DFT results

formula, symmetry, case, theory, change in net magnetic moment per vacancy [μ_B]
Li₂AgAs, "Cmcm, #63", neutral Ag vacancy, r2SCAN+rVV10, 0.00